* ZrPtSn intermetallic (F-43m): r2SCAN+rVV10 volumetric mass density 10.47 g cm⁻³, E_hull (compound itself excluded from the hull) -252 meV atom⁻¹, cohesion energy 6.34 eV per atom